{"compound": "gallium(III) arsenide (GaAs)", "space_group": "P63mc, hexagonal", "system": "(10-10) Holt-type IDB", "method": "PBEsol on r²SCAN geometries", "remark": "not checked against measurements", "fault energy per unit area [mJ/m²]": 392}
{"compound": "SiC", "space_group": "F-43m", "system": "antiphase boundary on (110), after sliding sideways from the ideal structure, under 3% compressive strain along the plane's normal, counting the work against that constant stress", "method": "HSE06 on r²SCAN geometries", "remark": "not checked against measurements", "fault energy per unit area [mJ/m²]": 2317}